First-principles data

BeCd3S2Te2 (space group No. 160)
functional: HSEsol
mean electron effective mass: 0.16 m_e

In2Ga2STeSe2 (space group No. 6)
functional: r2SCAN+D3(BJ)
mean electron effective mass: 0.18 m_e

BaCaAuAs (space group No. 216)
functional: TM
mean electron effective mass: 0.14 m_e

CdZn2In2O6 (space group No. 160)
functional: DFT (PBEsol)
mean electron effective mass: 0.12 m_e

B3PAsSb (space group P3m1)
functional: DFT (PBEsol)
mean electron effective mass: 0.33 m_e

KNaSn2Br6 (space group No. 146)
functional: r2SCAN meta-GGA
mean electron effective mass: 1.07 m_e

Ga5P4Sb (space group I-4)
functional: r2SCAN meta-GGA
remark: doubtful
mean electron effective mass: 0.30 m_e

Ag2MnSiS3Se (space group Cm)
functional: DFT-LDA
remark: doubtful: the gap is so narrow that the bands may be inverted
mean electron effective mass: 2.45 m_e

InAl4P5 (space group No. 160)
functional: BLYP+D3(BJ)
mean electron effective mass: 0.36 m_e

InAlS3 (space group C2/m)
functional: rVV10
mean electron effective mass: 0.22 m_e

CsRbY2Se4 (space group No. 187)
functional: r2SCAN meta-GGA
mean electron effective mass: 0.53 m_e

KLiCdO2 (space group No. 156)
functional: r2SCAN+D4
mean electron effective mass: 0.34 m_e